DFT results

RPBE//rev-vdW-DF2 run on surface reaction AlH3I* → AlH2I* + H* over θ-CuAl2(101) (Al/Cu termination) (remark: no saddle was found on the path) finished: peak energy of the proposed reaction pathway with respect to the adsorbed reactant = 0.12 eV